[WC] NbWMo2(0 1 0) surface [#35], 9.1 Å thick film (remark: doubtful: it includes the strain energy of another functional's geometry): γ_surf = 3.16 J/m²